Simulation summary

r2SCAN meta-GGA predicts that AgReO4 [I41/a] (element: O) has a mean screening shift of O 1s of 1.08 eV.
r2SCAN meta-GGA gives K₃CuMo₂O₈ [C2/c] (element: O) a mean screening shift of O 1s of 1.43 eV.
r2SCAN meta-GGA predicts that SO₃ (sulfur trioxide) [P2₁/c] has a mean screening shift of O 1s of 2.99 eV.
r2SCAN meta-GGA gives Li₂CuTaO₄ [C2/m] (element: O) a mean screening shift of O 1s of 1.51 eV.